First-principles data

Y2Cl2I3Br (space group P1), on the lattice of Sc2Cl2I3Br by r2SCAN+D3(BJ) -> ⟨d_NN⟩ 2.772 Å, mean bond length between the Y site and its 6 nearest neighbours 2.828 Å
Nb5In (space group P4/mmm, #123), under biaxial strain of +3.6% in the (001) plane, other dimensions fixed by r2SCAN meta-GGA -> ⟨d_NN⟩ 2.929 Å, d_min(In–first shell) 3.030 Å, longest In bond length in the first coordination shell 3.539 Å
CoHgC4N4Se3S (space group P1), on the lattice of CdHgC4N4Se3S by r2SCAN meta-GGA -> ⟨d_NN⟩ 1.496 Å, mean bond length between the Co site and its 4 nearest neighbours 1.932 Å
PtCd2 (space group Cmcm), on the lattice of PtAg2 by r2SCAN meta-GGA -> ⟨d_NN⟩ 2.786 Å, mean bond length between the Cd site and its 12 nearest neighbours 2.865 Å